Calculated properties

cesium auride (CsAu) (Pm-3m, #221), biaxially strained by +1% in the (001) plane by rSCAN -> E(ε) − E(0) 0.506 meV atom⁻¹, average in-plane stress (tensile positive) 0.228 GPa
cubic niobium monocarbide by PBEsol -> near-Fermi-level density of states (DOS, window half-width ≈ 0.4 eV) 0.359 states/eV per atom, Drude ħω_p (rms average over x, y and z) 7.567 eV, directionally averaged resistivity–mean free path product 7.099 10⁻¹⁶ Ω m²
Sc₄Se₃S (Pm-3m, #221) by SCAN (remark: doubtful: it includes the strain energy of another functional's geometry) -> ΔEf -1.8 eV per atom
zinc(II) oxide (ZnO) (F-43m, #216) by PBE0@PBE -> calculated direct band gap 3.175 eV [expt.: band gap = 3.27 eV (zinc blende)]
half-Heusler ZrRuSb by PET-OMAD-S (machine-learned potential) -> G_Hill 24.72 GPa, VRH Young's modulus 69.77 GPa, single-crystal elastic constant C11 180.3 GPa, single-crystal elastic constant C12 106.2 GPa, single-crystal elastic constant C44 18.75 GPa, Voigt-Reuss-Hill Poisson ratio ν_VRH 0.411
Ti₂IrAl (P4/mmm, #123) by MACE-MPA-0 (machine-learned potential) (remark: doubtful: it relaxed to a cell whose proportions differ from the given one's by over 8%) -> lowest zone-center optical phonon frequency (negative if imaginary) 108.7 1/cm
RhPtRuAl₃ (P4mm, #99) by PBE -> near-Fermi-level density of states (DOS, window half-width ≈ 0.2 eV) 0.234 states/eV per atom
beta-Li3N (P63/mmc), -1.5% uniaxial strain along [1-100] by PBEsol -> incompressibility 71 GPa